According to HSE, MgHg$_{2}$ZnS$_{4}$(11$\bar{2}$0) [No. 160] (film 8.0 angstroms in thickness) has a calculated band gap of 2.49 eV. According to HSE, W$_{5}$RuPt$_{4}$ [No. 123] (remark: doubtful: it includes the strain energy of another functional's geometry) has a formation energy of -0.17 eV per atom. According to HSE, RbKLiAs [P21/m] has an electron effective mass of 0.19 electron masses. According to r2SCAN+rVV10, MgSnSb$_{2}$ [No. 122] has a calculated widest gap near the Fermi level of 0.730 eV and a calculated gap between filled and empty levels of 0.730 eV. At the HSE level, Ag$_{Pt}$ in Pt$_{2}$Cu$_{5}$Ge [No. 55] (substituted fraction x = 1/8) shows a substitution energy of 1.42 eV. At the HSE level, neutral v$_{V}$ (site 1 of 2) in HfV$_{3}$C$_{4}$ [No. 166] (32 atoms per supercell, pure elements as reference) (remark: doubtful: it includes the strain energy of another functional's geometry) shows a formation energy of 6.25 eV. At the r²SCAN level, Ca$_{3}$Zn(010) [No. 62] (film 9.9 angstroms in thickness) shows a work function of 2.64 eV. According to HISS, a (101) slab of Pt$_{4}$Ag (~10 Å thick ({531} of the parent cubic lattice)) has a density of states within about 0.2 eV of the Fermi level of 0.704 states/eV per atom.